{"formula": "orthorhombic Ca2Ag3Sn4", "sg": "No. 69", "xc": "r²SCAN", "DOS at the Fermi level [per eV per atom]": 0.39}